| Formula | Symmetry | Case | Method | Remark | Result |
|---|---|---|---|---|---|
| hexagonal lanthana | - | vanadium-on-La substitution, net spin 3 μB at charge -1 and 4 μB at charge -2, in a metastable form at charge -1 | DD-r2SCAN | it has rearranged away from the named sites; the host also self-traps holes; such values missed their lab check | FWHM at 0 K of the luminescence from hole capture by a centre of charge -2 0.52 eV |
| cubic indium(III) oxide | - | Zn_In, on the In site with 6 O neighbours at a mean 2.19 Å, net spin 2 μB at charge +1 and 1 μB at charge 0 | HISS | the same atoms are lower as another defect; such values missed their lab check | PL band width W(0 K) for electron capture by the +1 state 0.50 eV |
| cubic BAs | F-43m | Ti on B's site, net spin 0 μB at charge +1 and 1 μB at charge 0, in a metastable form at charge +1 | r2SCAN | such values missed their lab check | PL band width W(0 K) for electron capture by the +1 state 0.08 eV; FWHM at 0 K of the luminescence from hole capture by a centre of charge 0 0.08 eV |
| monoclinic hafnia | P21/c, no. 14 | Cu_i–La_Hf, net spin 0 μB at charge +2 and 1 μB at charge +1, in a metastable form at charge +1 | DD-r2SCAN | such values missed their lab check | PL band width W(0 K) for electron capture by the +2 state 0.59 eV |
| rutile TiO2 | P42/mnm | Au on Ti's site, net spin 1 μB at charge -2 and 0 μB at charge -3, in a metastable form at charge -2 | HISS | depends on the cell's size; the host also self-traps holes; a lower state was found; such values missed their lab check | FWHM at 0 K of the luminescence from hole capture by a centre of charge -3 0.46 eV |
| gallium arsenide | - | Vac_As–Si_As, net spin 0 μB at charge +2 and 1 μB at charge +1 | r2SCAN | one charge is never the lowest (negative U); such values missed their lab check | PL band width W(0 K) for electron capture by the +2 state 0.11 eV |
| zinc-blende GaP | F-43m | Pt on Ga's site, net spin 1 μB at charge -2 and 0 μB at charge -3 | r2SCAN | such values missed their lab check | FWHM at 0 K of the luminescence from hole capture by a centre of charge -3 0.14 eV |
| rutile GeO2 | P42/mnm | Hg on Ge's site, net spin 0 μB at charge +2 and 1 μB at charge +1 | DD-r2SCAN | such values missed their lab check | PL band width W(0 K) for electron capture by the +2 state 0.64 eV |
| alpha-quartz silica | P3221, no. 154 | Vac_Si–P_Si, net spin 1 μB at charge -2 and 0 μB at charge -3, in a metastable form at charge -2 | HISS | one charge is never the lowest (negative U); an unsure charge correction; such values missed their lab check | PL band width W(0 K) for electron capture by the -2 state 0.61 eV; FWHM at 0 K of the luminescence from hole capture by a centre of charge -3 0.62 eV |
| wurtzite AlN | P63mc | Mg on Al's site, net spin 1 μB at charge 0 and 0 μB at charge -1 | HISS | such values missed their lab check | PL band width W(0 K) for electron capture by the 0 state 0.64 eV |
| BN | F-43m | Fe on B's site, net spin 4 μB at charge +1 and 5 μB at charge 0, in a metastable form at charge +1 | HISS | a lower electronic state was found; such values missed their lab check | PL band width W(0 K) for electron capture by the +1 state 0.58 eV |
| 4H-silicon carbide | - | Vac_Si–Cl_C, on the hexagonal site of C and the quasi-cubic site of Si, net spin 1 μB at charge 0 and 0 μB at charge -1 | DD-r2SCAN | such values missed their lab check | PL band width W(0 K) for electron capture by the 0 state 0.42 eV; FWHM at 0 K of the luminescence from hole capture by a centre of charge -1 0.38 eV |
| cubic yttria | - | Bi_Y, on the Y site with 6 O neighbours at a mean 2.28 Å, net spin 1 μB at charge -1 and 0 μB at charge -2, in a metastable form at charge -1 | DD-r2SCAN | one charge is never the lowest (negative U); the host also self-traps holes; such values missed their lab check | FWHM at 0 K of the luminescence from hole capture by a centre of charge -2 0.45 eV |
| rhombohedral perovskite LAO | - | Co_Al, net spin 2 μB at charge 0 and 3 μB at charge -1, in a metastable form at charge 0 | DD-r2SCAN | a lower electronic state was found; such values missed their lab check | PL band width W(0 K) for electron capture by the 0 state 0.65 eV; FWHM at 0 K of the luminescence from hole capture by a centre of charge -1 0.59 eV |
| baddeleyite (zirconium dioxide) | - | O_i, net spin 1 μB at charge -1 and 0 μB at charge -2 | HSE06 | one charge is never the lowest (negative U); such values missed their lab check | PL band width W(0 K) for electron capture by the -1 state 0.66 eV |
| α-aluminum oxide | - | Nb_Al, net spin 1 μB at charge +1 and 2 μB at charge 0 | r2SCAN | such values missed their lab check | PL band width W(0 K) for electron capture by the +1 state 0.73 eV; FWHM at 0 K of the luminescence from hole capture by a centre of charge 0 0.69 eV |
| cadmium telluride | - | Ru_Cd, net spin 1 μB at charge +1 and 2 μB at charge 0, in a metastable form at charge 0 | HISS | a lower electronic state was found; such values missed their lab check | PL band width W(0 K) for electron capture by the +1 state 0.12 eV |
| wurtzite GaN | P63mc | O on N's site next to a vacancy of N, net spin 1 μB at charge +1 and 0 μB at charge 0 | HISS | such values missed their lab check | FWHM at 0 K of the luminescence from hole capture by a centre of charge 0 0.42 eV |
| β-gallium(III) oxide | - | Os_Ga, on the Ga site with 6 O neighbours at a mean 2.00 Å, net spin 3 μB at charge +2 and 2 μB at charge +1 | HSE06 | such values missed their lab check | PL band width W(0 K) for electron capture by the +2 state 0.53 eV |
| beta-silicon nitride | - | Si_N–Mg_Si, on the N site with 3 Si neighbours at a mean 1.73 Å, net spin 0 μB at charge +1 and 1 μB at charge 0 | r2SCAN | such values missed their lab check | PL band width W(0 K) for electron capture by the +1 state 0.54 eV; FWHM at 0 K of the luminescence from hole capture by a centre of charge 0 0.52 eV |
| silicon | - | Te_Si–B_Si, net spin 0 μB at charge +1 and 1 μB at charge 0 | HISS | depends on the cell's size; such values missed their lab check | FWHM at 0 K of the luminescence from hole capture by a centre of charge 0 0.07 eV |
| tetragonal SrTiO3 | I4/mcm | Rh on Ti's site, net spin 1 μB at charge 0 and 0 μB at charge -1 | r2SCAN | depends on the cell's size; may include a distortion of the host itself; such values missed their lab check | PL band width W(0 K) for electron capture by the 0 state 0.49 eV |
| diamond (carbon) | - | Mg_C, net spin 3 μB at charge +1 and 2 μB at charge 0 | HISS | such values missed their lab check | PL band width W(0 K) for electron capture by the +1 state 0.31 eV; FWHM at 0 K of the luminescence from hole capture by a centre of charge 0 0.28 eV |